First-principles data

TASK run on wurtzite magnesium telluride, sheared by +1.8% between the [1-100] and [11-20] axes (remark: doubtful) finished: mean electron mass = 0.23 m_e
PBEsol run on Al2Au2Ni2TiZr [P3m1] finished: density of states within about 0.2 eV of the Fermi level = 0.521 states/eV per atom
MGGAC run on rock salt tantalum(IV) carbide [Fm-3m] finished: density of states within about 0.2 eV of the Fermi level = 0.292 states/eV per atom, mean Fermi velocity = 10.29 10⁵ m/s
HSE06 run on Zn2Pb2S3Te [Amm2], at the lattice parameters of Pb2Cd2S3Te finished: calculated band gap = 1.40 eV
r²SCAN run on TiMnAgS4 [Imma], +3% (001) biaxial strain finished: volume = 19.5 Å³/atom
HSE06 run on Bi2Cd4O [I4/mmm] finished: calculated band gap = 0.00 eV
PBEsol run on Cu2BaO2 [I41/amd], at the lattice parameters of SrCu2O2 finished: hole mass (harmonic mean over directions) = 0.626 m_e
MACE-MPA-0 (machine-learned potential) run on CuCoPtTi [Pmmm] finished: bulk modulus = 202 GPa